DFT results

crystal; symmetry; case; method; remark; result; observed
hexagonal diplatinum silicide; -; -; DFT-r2SCAN; -; "lattice constant a 6.479 Å; lattice constant c 3.615 Å; density 15.86 g/cm³; mean distance to the nearest neighbour 2.412 Å; shortest distance from Pt to its first shell of neighbours 2.366 Å; longest distance from Pt to its first shell of neighbours 2.861 Å"; a = 6.54, c = 3.606 Å (β, Fe2P type), density 16.271 g/cm³ (β, Fe2P type, X-ray density)
In4AlP3Sb2; Imm2; -; DFT-PBEsol; -; energy of formation -0.14 eV per atom; -
TaRh2Al; P4/mmm; -3% uniaxial strain parallel to [110]; PET-MAD-S 1.6 (machine-learned potential); -; volume 14.4 Å³ per atom; -
UPdZn4; F-43m; -; mBEEF; -; net moment 0.57 μB per atom; -
Ba3Sc2Bi4; C2/m; +1.5% biaxial strain parallel to (100), zero out-of-plane strain; DFT-PBEsol; doubtful: the gap is so narrow that the bands may be inverted; hole mass (harmonic mean over directions) 0.386 m_e; -
OsTlBr6; R-3m; cell parameters taken from OsTlCl6; GW (G0W0 from r2SCAN); -; calculated band gap 1.00 eV; -
Fe3Co2Pd; P-3m1; -; MACE-MPA-0 (machine-learned potential); -; volume 12.5 Å³ per atom; -
Ag5InF8; C2/m; -; DFT-PBEsol; -; calculated smallest direct gap 0.247 eV; -